Calculated properties

Compound, Space group, Method, Mean Se-site bond distance (CN = 3) [Å]
SnSi₂GeSe₈, "P2, no. 3", PBEsol, 2.745